First-principles data

Q: What does vdW-DF3-opt1 give for intermetallic Sr<sub>8</sub>ZnAg (No. 65) (remark: doubtful: it includes the strain energy of another functional's geometry)?
A: The energy relative to the composition-weighted average of Sr<sub>4</sub>Zn and Sr<sub>4</sub>Ag in their I4/mmm forms is 4.943 meV per atom.